V$_{Al}$ in corundum (aluminum oxide) (charge -2, spin 1/2, about C1 symmetry, nucleus: Al with 6 O at 1.84 to 1.99 Å, 1.99 Å from the atom with the most spin) was studied in hybrid DFT (HSE06) (remark: the isotropic part lacks core polarization), where its isotropic hyperfine parameter a for ²⁷Al equals -12.0 MHz and its axial part b of the aluminum-27 hyperfine interaction (A∥ = A$_{iso}$ + 2b) equals 0.97 MHz. Si$_{N}$ in wurtzite aluminum nitride (charge +2, spin 3/2, about C3v symmetry, nucleus: Al with 4 N at 1.86 to 1.90 Å, 4.9 Å from the atom with the most spin, mean of 6 alike) was studied in r2SCAN on HSE06 geometries (remark: the isotropic part lacks core polarization), where its isotropic hyperfine parameter a for ²⁷Al equals 2.78 MHz and its axial part b of the aluminum-27 hyperfine interaction (A∥ = A$_{iso}$ + 2b) equals 0.61 MHz.